DFT results

* GaAs(110) clean surface, reaction Si (adatom) + Ga (top layer) → Si (top layer) + Ga (adatom) (incorporation of an adatom), surface cell area 1.35 nm²: r2SCAN+rVV10 mean length of the bonds between the silicon adatom and neighbouring substrate atoms 2.47 Å, mean silicon–host bond length with silicon in the outermost layer 2.45 Å
* amorphous SiO2 film surface with an areal OH density of 4.1/nm², reaction CF3C2H4SH → C3H4F3S* + H* (by S-H scission, opening one of the surface's Si-O bonds), cell footprint 1.45 nm², gas pressure set to 10 Pa: transition-state theory on ωB97M-V//r2SCAN+rVV10 (remark: r2SCAN+rVV10 missed its lab check on sticking probabilities; a lower path may exist; one patch of a glass that a learned potential made; the slab has a lower form; with estimated vibrations) log10 of the first-order rate constant for reaction of the adsorbed species, in s⁻¹, at 250 °C -4.6
* bare Si(100), with buckled dimers (p(2×2)), O atom (in OH; bonded to H, and to Si of the surface; one of 2 alike) of reacted H2O2 (split into 2 × OH (on Si)), coverage 0.85 per nm²: PBEsol ΔSCF on r2SCAN+rVV10 geometries (remark: other products may be lower) O 1s core ionization energy (relative to the vacuum level of the surface with no adsorbate, calibrated using one experimental peak) 537.01 eV
* Ca-substituted rocksalt MgO (8 Ca_Mg per 16-f.u. cell), one quasirandom arrangement, vanishing stress tensor, sp. gr. P1, pseudocubic directions labeled so that a ≤ b ≤ c: LDA (remark: the same calculation in r2SCAN+rVV10 missed its lab check) frequency of the soft mode polarized along a 90 cm⁻¹, frequency of the soft mode polarized along b 125 cm⁻¹, soft-mode frequency ω_s in the c direction 90 cm⁻¹, relative weight of the soft mode in the phonon part of the permittivity (E ∥ a) 0.35, proportion of the ionic dielectric response along b arising from the soft phonon 0.31, soft-mode fraction of the ionic dielectric constant along c 0.19
* am-HfO2 with a surface OH concentration of 6.7 per nm², N atom (bonded to 2 H and N, and to Hf of the surface) of intact adsorbed N2H4, adsorbate coverage of 0.84 per nm²: HSE06 ΔSCF on r2SCAN+rVV10 geometries (remark: not checked against measurements; one small patch, and a learned potential made the glass) ΔBE(N 1s) vs. N bonded to 2 H and N in N2H4(g) 0.02 eV
* [Fe(C2H3N3)(H2O)5]³⁺(aq), octahedral, sextet, ligand bound by 1 ring N, protonated at ring N; ligand, in any protonation state: 1,2,3-triazole: B3LYP-D4/C-PCM with no outer waters d(O–H) of the most positively charged hydrogen 0.974 Å, zero-point energy 486.9 kJ mol⁻¹, number of atoms coordinated to Fe 6
* bond scission in a free SiOCl(OH) molecule to form SiOCl and OH: B2GP-PLYP-D3(BJ)//ωB97X-D3(BJ) (remark: not checked against measurements) BDE at 0 K 5.20 eV
* bare NiAl (110) substrate, Si atom (bonded to 2 H, and to 2 Ni of the surface) of intact adsorbed SiH4, adsorbate coverage of 1.08 per nm²: RPBE ΔSCF on r2SCAN+rVV10 geometries (remark: its lab check passed, but had no case like this; partly dissociated, with a bond stretched by over 18%) Si 2p3/2 core-electron binding energy (CEBE) from E_F on a scale anchored to one measured line 100.19 eV
* 2H-aluminum nitride, Ir_Al: DD-RSH-CAM (remark: spin-orbit coupling matters here, and is left out; less sure for a partly filled d or f shell) ε(-/2-) − E_v 5.11 eV, E_c − ε(-/2-) 1.29 eV, ε(2-/3-) − E_v 5.80 eV, E_c − ε(2-/3-) 0.59 eV
* BaAl2Ge2 in I4/mmm, geometry optimized at the r²SCAN level: LAK ballistic conductance per unit area across the (001) plane 0.123 ×10¹⁵ S/m², ballistic conductance per unit area across the (100) plane 0.143 ×10¹⁵ S/m², ballistic conductance per unit area across the (110) plane 0.137 ×10¹⁵ S/m², ballistic conductance per unit area across the (101) plane 0.143 ×10¹⁵ S/m², ballistic conductance per unit area across the (111) plane 0.138 ×10¹⁵ S/m²
* isolated neutral Cu–Zr atom pair, most stable electronic state found, E = 0 for the dissociated atoms: scalar-relativistic CCSD(T) (remark: not checked against measurements) interaction potential at an internuclear distance of 0.8 Å 312.8 eV, interaction potential at an internuclear distance of 0.9 Å 186.0 eV, interaction potential at an internuclear distance of 2.2 Å -1.166 eV
* polar orthorhombic ZrO2 (space group Pca2_1) with 12.5% of the cations replaced by Ga and 12.5% by Ta, zero external stress, one Zr24Ga4Ta4O64 SQS supercell, one domain, index 1 for the long axis and 3 for the polar axis, pointing along P relative to fluorite: LDA (remark: not checked against measurements; linear only in small strains) second-order elastic constant C11 317 GPa, second-order elastic constant C22 357 GPa, second-order elastic constant C33 373 GPa, second-order elastic constant C23 127 GPa, second-order elastic constant C13 98 GPa, second-order elastic constant C12 119 GPa